The (110) surface of BaCa2Au2 [Cmc21] (8.3 Å film) was studied in r²SCAN, where its mean nearest-neighbour distance equals 3.018 angstrom, its height difference between the highest and lowest nuclei in the film equals 7.147 angstrom and its smallest interatomic separation equals 2.887 angstrom.
the MoSi2-type Au2Al (100) surface (6.7 Å slab) was studied in HISS, where its computed bandgap equals 0.00 eV. Measurements on bulk Au2Al (phase not stated) find a band gap of 0 eV (metallic, no gap).
Ir incorporated on the Pt sublattice (IrPt) in cubic Ra2ScPtO6 [No. 225] (1 out of 4) was studied in DFT-LDA (remark: doubtful), where its degree of spin polarisation around EF equals 3.36 % and its total spin moment per cell equals 2.661 Bohr magnetons.
monoclinic In2Al2P3As [No. 8] was studied in HSE, where its computed largest spacing between adjacent energy levels near the Fermi level equals 1.798 eV and its computed HOMO-LUMO gap equals 1.798 eV.
Cl incorporated on the Br sublattice (ClBr) (4-fold site) in orthorhombic TlSnBr3 [No. 63] (1 out of 18) was studied in GGA-PBEsol, where its substitutional energy equals -0.21 eV.
Within r2SCAN+rVV10, a neutral Ga vacancy in Nb2Co2GaBi [I-42d] (24-atom cell, from the pure elements) is found to have a formation energy of 5.38 eV.
Within GGA-PBEsol, the hexagonal La6IrSn2 (10-10) surface [No. 189] (14.7 Å slab) is found to have an E_surf of 0.90 J m-2.
ZrNbN2 [P63mc] was studied in r2SCAN+SOC, where its E_f equals -1.45 eV per atom.
Within GGA-PBEsol, the orthorhombic Ir6CoGa5 (001) surface [No. 71] (6.4 Å slab) (remark: doubtful) is found to have a near-Fermi-level density of states (DOS, window half-width ≈ 0.2 eV) of 0.986 states/eV per atom and a largest single-site spin moment (m_max) of 0.193 Bohr magnetons.
Within mBEEF, HgZn7S6Se2 [P3m1] is found to have a computed largest spacing between adjacent energy levels near the Fermi level of 1.623 eV and a computed HOMO-LUMO gap of 1.623 eV.
Within r²SCAN, I substituting for Se (site 1 of 3) in Hg5ZnS3Se3 [P3m1] (1 in 9) (remark: doubtful) is found to have a substitutional energy of 0.16 eV.
Within HSE, a film, in (100) orientation, of LaPtRhGe2 (approximately 8 Å thick, indexed in the ordered unit cell, with Ir on the outermost Pt sites) is found to have a near-Fermi-level density of states (DOS, window half-width ≈ 0.2 eV) of 0.378 states/eV per atom.
orthorhombic ZnGa2SnN4 [No. 25] was studied in MS1, where its computed HOMO-LUMO gap equals 0.000 eV.
Within HISS+SOC, the tetragonal Zr4AgZn (110) surface [No. 123] (6.9 Å slab) is found to have a near-Fermi-level density of states (DOS, window half-width ≈ 0.2 eV) of 0.816 states/eV per atom.
Within r2SCAN+rVV10, the monoclinic CaMnF6 (100) surface [No. 12] (11.7 Å slab) is found to have a conduction band minimum below the vacuum level of 5.77 eV.
Ca substituting for Zn in chalcopyrite ZnSnAs2 [I-42d] (1 in 8) was studied in TM (remark: doubtful: it includes the strain energy of another functional's geometry), where its substitutional energy equals -0.51 eV.
Within r2SCAN+rVV10, a nanosheet of monoclinic FeNiSe4 [No. 12] (layer count 2) is found to have a near-Fermi-level density of states (DOS, window half-width ≈ 0.2 eV) of 0.454 states/eV per atom, a degree of spin polarisation around EF of -52.98 % and a largest single-site spin moment (m_max) of 1.977 Bohr magnetons.
the tetragonal PtNi8 (100) surface [No. 139] (15.0 Å slab) was studied in GGA-PBEsol, where its near-Fermi-level density of states (DOS, window half-width ≈ 0.2 eV) equals 1.694 states/eV per atom, its degree of spin polarisation around EF equals -74.65 % and its largest single-site spin moment (m_max) equals 0.782 Bohr magnetons.
Al8C3N4 [R-3m] was studied in HISS, where its near-Fermi-level density of states (DOS, window half-width ≈ 0.4 eV) equals 0.057 states/eV per atom.
Within HSE, monoclinic K3BAs2 [No. 15] is found to have a computed minimum direct band gap of 2.393 eV.
Within r²SCAN, Cl incorporated on the C sublattice (ClC) in orthorhombic Al4CO4 [No. 36] (1 out of 4) is found to have a total spin moment per cell of 1 Bohr magnetons and a largest single-site spin moment (m_max) of 0.054 Bohr magnetons.
Within BEEF-vdW, Al incorporated on the Ni sublattice (AlNi) (site 1 of 2) in tetragonal Ni3GeS4 [No. 121] (1 out of 12) is found to have a near-Fermi-level density of states (DOS, window half-width ≈ 0.4 eV) of 0.712 states/eV per atom.
triclinic Zn3Cd3Sn5GeAs12 [No. 1] was studied in GGA-PBEsol, where its volume equals 26.0 Å³ per atom.
Within r²SCAN, CoNi2Pd4Sb [P4/mmm] (remark: doubtful: the run may have ended in a false, metastable or unconverged electronic or spin state) is found to have a formation energy referenced to the P4/mmm phases of CoNi6Sb and CoPd6Sb of -1.718 meV atom⁻¹.